Computed values

PET-MAD-S 1.6 (machine-learned potential) run on monoclinic C4Nb3Ta (C2/m, monoclinic), 3 GPa finished: atomic volume = 11.2 Å^3/atom
revPBE run on BBiO4 (I-4) finished: atomic volume = 15.4 Å^3/atom